Computed values

According to r2SCAN meta-GGA, tetragonal LaYbSn (space group I4/mmm) has an interband imaginary permittivity ε″ at 0.5 eV of 36, an interband imaginary permittivity ε″ at 0.75 eV of 23, an interband imaginary permittivity ε″ at 1 eV of 20, an interband imaginary permittivity ε″ at 1.25 eV of 18, an interband imaginary permittivity ε″ at 1.5 eV of 22 and an interband imaginary permittivity ε″ at 2 eV of 17.
At the r2SCAN meta-GGA level, orthorhombic TiNbPd2 (space group Pmmm) shows a DOS(E_F) of 0.72 per eV per atom.
At the r2SCAN meta-GGA level, Li4U3NpS8 (space group R-3m) shows an absolute value of the spin moment μ_S at the U site (SOC included) of 2.32 μ_B, an absolute value of the spin moment μ_S at the Np site (SOC included) of 3.50 μ_B and a total m_s (with SOC) of 12.54 μB per formula unit.
At the r2SCAN meta-GGA level, orthorhombic TiV3C (space group Pnma) shows a V/N of 12 Å³ per atom.